DFT-r2SCAN run on Ti₃CN₂ (Immm, no. 71), (001) surface plane, thickness t = 18.0 Å finished: DOS within ~0.2 eV of EF = 0.358 states/eV per atom
DFT-PBEsol run on VPdNi (Imm2), (110) surface, 8.6 Å film finished: DOS within ~0.2 eV of EF = 1.246 states/eV per atom
rVV10 run on hcp Y (P6₃/mmc, no. 194) finished: DOS within ~0.2 eV of EF = 2.000 states/eV per atom, avg. Fermi velocity vF = 2.625 10⁵ m/s
DFT-PBEsol run on BiPd (P6₃/mmc, no. 194), (101̄0) surface plane, thickness t = 11.1 Å (remark: doubtful) finished: DOS within ~0.2 eV of EF = 0.651 states/eV per atom
DFT-r2SCAN run on Co₃B (Pnma, no. 62), (100) surface plane, thickness t = 7.6 Å finished: DOS within ~0.2 eV of EF = 0.767 states/eV per atom, spin polarisation of the electronic states near the Fermi level = -50.61 %, largest local spin magnetic moment μ_spin = 1.819 Bohr magnetons
optB86b-vdW run on TiS₂ (P3̄m1, no. 164), atomically thin sheet, 2 ML (remark: doubtful: the average over energy may be far from the value at the Fermi level itself, and can even change the other way) finished: DOS within ~0.2 eV of EF = 0.148 states/eV per atom
PW91 run on Ni₃Sn₄ (C2/m, no. 12), (001) surface plane, thickness t = 5.1 Å finished: DOS within ~0.2 eV of EF = 0.821 states/eV per atom
DFT-r2SCAN run on CoCuAl₂ (P4/mmm, no. 123), (110) surface plane, thickness t = 10.1 Å finished: DOS within ~0.2 eV of EF = 0.333 states/eV per atom, largest local spin magnetic moment μ_spin = 1.261 Bohr magnetons
vdW-DF run on AlCu (R3̄m, no. 166), (112̄0) surface plane, thickness t = 4.2 Å finished: DOS within ~0.2 eV of EF = 0.599 states/eV per atom
DFT-PBEsol run on ZrTiSi2 (P21/m), (010) surface, 7.4 Å film finished: DOS within ~0.2 eV of EF = 0.609 states/eV per atom
DFT-r2SCAN run on VWN₂ (Imm2, no. 44), (100) surface plane, thickness t = 5.6 Å finished: DOS within ~0.2 eV of EF = 0.657 states/eV per atom
rev-vdW-DF2+U run on corundum V₂O₃, (0001) surface plane, thickness t = 9.5 Å finished: DOS within ~0.2 eV of EF = 0.386 states/eV per atom, spin polarisation of the electronic states near the Fermi level = 100 %, largest local spin magnetic moment μ_spin = 1.992 Bohr magnetons
DFT-PBE run on MoGeSi (I4mm, no. 107) finished: DOS within ~0.2 eV of EF = 0.112 states/eV per atom
DFT-PBE run on Si3CGe2 (I-4m2), (100) surface, 5.4 Å film finished: DOS within ~0.2 eV of EF = 0.427 states/eV per atom
DFT (LDA) run on GeIn₂Te₄ (R3̄m, no. 166), atomically thin sheet, thickness 1 layer finished: DOS within ~0.2 eV of EF = 0.232 states/eV per atom
DFT-PBE run on RhPt (R3̄m, no. 166) finished: DOS within ~0.2 eV of EF = 1.783 states/eV per atom, avg. Fermi velocity vF = 4.063 10⁵ m/s
DFT (LDA) run on CoNiSi₄ (C2/m, no. 12), (001) surface plane, thickness t = 12.9 Å finished: DOS within ~0.2 eV of EF = 0.367 states/eV per atom
DFT-PBEsol run on beta-Nb₂N, (101̄0) surface plane, thickness t = 9.1 Å finished: DOS within ~0.2 eV of EF = 0.708 states/eV per atom
DFT-PBEsol run on IrO₂ (P4₂/mnm, no. 136), (100) surface plane, thickness t = 6.7 Å finished: DOS within ~0.2 eV of EF = 0.777 states/eV per atom
AM05 run on WNi (P4/mmm, no. 123), (110) surface plane, thickness t = 7.5 Å finished: DOS within ~0.2 eV of EF = 0.934 states/eV per atom
DFT-PBEsol run on GeSi3C (Cm) finished: DOS within ~0.2 eV of EF = 0.052 states/eV per atom
PW91 run on Ni₃Fe (Pmmn, no. 59), (100) surface plane, thickness t = 8.0 Å finished: DOS within ~0.2 eV of EF = 1.039 states/eV per atom, spin polarisation of the electronic states near the Fermi level = -64.81 %, largest local spin magnetic moment μ_spin = 2.887 Bohr magnetons
RPBE run on FeSe (P4/nmm, no. 129), atomically thin sheet, 3 ML (remark: doubtful) finished: DOS within ~0.2 eV of EF = 0.746 states/eV per atom
DFT-r2SCAN run on ordered NiGe₀.₅Si₀.₅ (P2₁/m, no. 11), (001) surface plane, thickness t = 17.0 Å finished: DOS within ~0.2 eV of EF = 0.323 states/eV per atom
DFT-PBE run on PdBiSb (P1̄, no. 2), (001) surface plane, thickness t = 12.6 Å finished: DOS within ~0.2 eV of EF = 0.509 states/eV per atom
DFT-PBEsol run on CrB-type ZrNi finished: DOS within ~0.2 eV of EF = 0.715 states/eV per atom, avg. Fermi velocity vF = 3.142 10⁵ m/s
DFT-PBE run on Ti₂CN (P4/mmm, no. 123), (110) surface plane, thickness t = 8.6 Å finished: DOS within ~0.2 eV of EF = 0.255 states/eV per atom
RPBE run on TiGeSi (C2/c), (001) surface, 10.9 Å film finished: DOS within ~0.2 eV of EF = 0.657 states/eV per atom
DFT (LDA) run on TiTaAl4 (P2/m), (100) surface, 12.1 Å film finished: DOS within ~0.2 eV of EF = 0.467 states/eV per atom
DFT-PBE run on Zr₂Zn (I4/mmm, no. 139), (100) surface plane, thickness t = 6.6 Å finished: DOS within ~0.2 eV of EF = 1.487 states/eV per atom
DFT-PBEsol run on RhSi, thin (010)-oriented layer, t ≈ 9 Å, outermost Rh atoms replaced with Ir finished: DOS within ~0.2 eV of EF = 0.290 states/eV per atom
DFT-PBE run on TiNbInC (P6̄m2, no. 187) finished: DOS within ~0.2 eV of EF = 0.374 states/eV per atom